## Zr2Co2Al (space group Immm, No. 71), neutral boron interstitial, 30-atom cell, from the pure elements
GGA-PBEsol results
formation energy: -0.16 eV

## Co2AgZn9 (space group P4/mmm, No. 123), neutral silver-on-cobalt antisite, 48-atom cell, from the pure elements
r²SCAN results
formation energy: 0.12 eV